Calculated properties

Q: What does PBE+D3(BJ) give for LaI3 (lanthanum iodide) (#148)?
A: The max. Γ phonon freq. (computed cell) is 150.7 cm^-1.

Task: estimate the DFT (r2SCAN) result for Pb4STe3 (#221).
Answer: max. Γ phonon freq. (computed cell) 83.20 cm^-1

Task: estimate the DFT-PBEsol result for MgCdO2 (magnesium cadmium oxide) (#115).
Answer: max. Γ phonon freq. (computed cell) 507.7 cm^-1 and alloy formation enthalpy from the F-43m parent compounds CdO and MgO -1.127 meV atom⁻¹

Q: What does DFT-PBEsol give for CdHgTe2 (P-4m2)?
A: The max. Γ phonon freq. (computed cell) is 148.0 cm^-1 and the alloy formation enthalpy from the F-43m parent compounds CdTe and HgTe is 4.021 meV atom⁻¹.

Q: What does DFT-PBE give for CdMgTe2 (cadmium magnesium telluride) (#122)?
A: The max. Γ phonon freq. (computed cell) is 247.2 cm^-1.

Task: estimate the DFT-PBEsol result for ZnHg3Te4 (zinc mercury telluride) (#215).
Answer: max. Γ phonon freq. (computed cell) 167.2 cm^-1 and alloy formation enthalpy from the F-43m parent compounds HgTe and ZnTe 8.314 meV atom⁻¹

Task: estimate the MACE-MPA-0 (machine-learned potential) result for Ge3Si5 (#215).
Answer: max. Γ phonon freq. (computed cell) 373.7 cm^-1 and mixing enthalpy (reference states: Ge and Si, both in space group Fd-3m) 19.78 meV atom⁻¹

Task: estimate the MACE-MPA-0 (machine-learned potential) result for BiGe2SbSe5 (#8).
Answer: max. Γ phonon freq. (computed cell) 187.9 cm^-1

Task: estimate the DFT-PBEsol result for InAl2P3 (indium aluminum phosphide) (#119).
Answer: max. Γ phonon freq. (computed cell) 428.1 cm^-1

Task: estimate the DFT-PBEsol result for NaCl-type BrNa.
Answer: max. Γ phonon freq. (computed cell) 151.1 cm^-1

Task: estimate the PET-OMAD-S (machine-learned potential) result for a sheet of AlGaSeS.
Answer: max. Γ phonon freq. (computed cell) 426.4 cm^-1 and mixing energy relative to isostructural Ga2SeS and Al2SeS sheets -32.09 meV atom⁻¹

Q: What does MACE-MPA-0 (machine-learned potential) give for Cs3RbO2 (cesium rubidium oxide) (#224)?
A: The max. Γ phonon freq. (computed cell) is 230.6 cm^-1.

Task: estimate the DFT (r2SCAN) result for SSeYb2 (#123).
Answer: max. Γ phonon freq. (computed cell) 231.2 cm^-1 and alloy formation enthalpy from the Fm-3m parent compounds YbSe and YbS 21.64 meV atom⁻¹

Q: What does DFT-PBEsol give for vacancy-ordered double perovskite Cl6PdRb2?
A: The max. Γ phonon freq. (computed cell) is 343.5 cm^-1.

Q: What does MACE-MPA-0 (machine-learned potential) give for O8SiSn2Ti (#156)?
A: The max. Γ phonon freq. (computed cell) is 1034 cm^-1.

Task: estimate the DFT-PBE result for Al2AsP (#115).
Answer: max. Γ phonon freq. (computed cell) 402.8 cm^-1 and alloy formation enthalpy from the F-43m parent compounds AlAs and AlP 8.086 meV atom⁻¹

Q: What does MACE-MPA-0 (machine-learned potential) give for As3In4P (#215)?
A: The max. Γ phonon freq. (computed cell) is 288.8 cm^-1 and the alloy formation enthalpy from the F-43m parent compounds InP and InAs is -0.410 meV atom⁻¹.

Q: What does PET-MAD-S 1.6 (machine-learned potential) give for a sheet of Hf4S4Te3Se?
A: The max. Γ phonon freq. (computed cell) is 292.9 cm^-1.

Q: What does SevenNet-l3i5 (machine-learned potential) give for RbNaF2 (P4/mmm)?
A: The max. Γ phonon freq. (computed cell) is 262.2 cm^-1.

Task: estimate the SevenNet-0 (machine-learned potential) result for LaScYSbO6 (R3).
Answer: max. Γ phonon freq. (computed cell) 552.9 cm^-1

Task: estimate the PET-MAD-S 1.6+D3(BJ) (machine-learned potential) result for KAgAlF5 (potassium silver aluminum fluoride) (#47).
Answer: max. Γ phonon freq. (computed cell) 653.8 cm^-1

Task: estimate the MACE-MPA-0 (machine-learned potential) result for BaSrPbHfO6 (F-43m).
Answer: max. Γ phonon freq. (computed cell) 748.1 cm^-1

Q: What does DFT (LDA) give for ScAlN2 (scandium aluminum nitride) (#123)?
A: The max. Γ phonon freq. (computed cell) is 647.0 cm^-1.

Task: estimate the DFT-PBE result for N2OSiTi (#8).
Answer: max. Γ phonon freq. (computed cell) 999.5 cm^-1 and harmonic mean of the directional hole effective masses 1.390 m₀